r²SCAN run on amorphous InGaZnO4, In atom (bonded to 5 O and 1 H; to 6 O without the defect; 2.37 Å from the defect) at an O vacancy holding one H (charge +1; as H on metal; the missing O was bonded to 3 In and 1 Ga; nearest metals Ga at 1.9 Å, In at 2.2 Å, In at 2.4 Å, In at 2.6 Å and Ga at 3.6 Å) (remark: not checked against measurements; a learned potential made the glass; without the cell's charged background, about 0.2 eV higher per unit of positive charge; with the core hole its sign may differ) finished: initial-state In 1s binding-energy shift (relative to its element's mean in the defect-free film) = 0.41 eV, initial-state In 1s binding-energy shift (relative to the same atom without the defect) = 0.38 eV
r2SCAN on r2SCAN+rVV10 geometries run on α-cristobalite SiO2(101) surface with 4.9 single silanol groups per nm², surface O atom (bonded to Si, and to Ru of the adsorbate; accepting an H bond from O; 0.4 Å below the adsorbate-free surface's top heavy atom) beside the adsorbed product of the step O-H* + RuCp2 → O-Ru(C5H5)* + CpH, coverage = 0.61/nm2 (remark: the product may have lower forms) finished: Bader charge of O (ground state) = -1.46 e, Bader charge of O (with the core hole, counting its charge) = -0.85 e